r2SCAN+rVV10 run on SiO2 glass, one HF molecule, single-cell bottleneck in a ring containing 8 silicon and 8 oxygen atoms, center-to-nearest-atom distance 2.17 Å in the pristine glass, closest approach 1.58 Å between H and O, evaluated at the transition state (remark: a learned potential made the glass) finished: largest harmonic wavenumber of the guest species with the host immobilized = 3590 cm^-1, guest harm. vib. freq. (2nd highest, glass fixed) = 740 cm^-1, 3rd largest harmonic wavenumber of the guest species with the host immobilized = 590 cm^-1, harmonic vibrational frequency of the guest's 4th highest mode with the glass atoms frozen = 300 cm^-1, harmonic vibrational frequency of the guest's 5th highest mode with the glass atoms frozen = 120 cm^-1